DFT (r2SCAN) predicts that Ga₂BaSiS₆ (P1, triclinic) (at 600 K) has a phonon frequency below which 50% of the heat is carried of 34 cm^-1 and a phonon frequency below which 90% of the heat is carried of 181 cm^-1.

HSE06 + spin-orbit coupling gives electrons in CaSn5Te6 (C2/m) a maximum PF/τ at 300 K with a Seebeck coefficient of at least 100 μV/K in magnitude of 17 ×10¹⁰ W/(m K² s).

DFT (r2SCAN) gives GaAg₂BSe₄ (I-4, tetragonal) (remark: signs depend on the cell's orientation) a r41 (ionic) of -1.08 pm/V, a r63 (ionic) of -0.40 pm/V, a r51 (ionic) of 0.15 pm/V and a r13 (ionic) of -0.04 pm/V.

DFT (r2SCAN) gives yttrium niobate (I4₁/amd, tetragonal) (at 300 K) an a-axis lattice thermal conductivity of a single 100 nm grain of 2.7 W/m-K, a lattice thermal conductivity along the b axis within a single 100 nm grain of 2.7 W/m-K and a lattice thermal conductivity along the c axis within a single 100 nm grain of 3.2 W/m-K.

r²SCAN+rVV10 gives Na3Sr3GaP4 (P63mc) (at 300 K) a κ_L of 1.5 W/m-K, a phonon thermal conductivity of the isotopically pure crystal of 1.5 W/m-K, a lattice thermal conductivity at a grain size of 100 nm of 1.1 W/m-K, a lattice thermal diffusivity α_L of 0.98 mm²/s, a constant-volume heat capacity of 1.54 MJ/(m³ K) and a heat-capacity-weighted phonon–phonon linewidth in per cent of frequency of 3.2.

DFT (r2SCAN) gives GaAg₂BS₄ (I-4, tetragonal) (at 300 K) a third-order anharmonic force in classically sampled thermal configurations as a percent of the harmonic force of 19, a percent 4-phonon contribution to τ⁻¹ of heat-carrying phonons of 29 and a percent of lattice heat conduction due to interband phonon tunneling of 15.

r²SCAN and r²SCAN+rVV10 gives gamma′-gallium selenide a static dielectric constant of 9.1. In experiments on GaSe (ε, P-6m2), the static permittivity is 9.54 (in the basal plane, infrared reflectivity).

DFT (r2SCAN) predicts that BaMg2Al2N4 (Cm) has a Ba RMS displacement per axis at 298 K of 0.075 Å, a Mg RMS displacement per axis at 298 K of 0.072 Å, an Al RMS displacement per axis at 298 K of 0.060 Å and a N RMS displacement per axis at 298 K of 0.068 Å.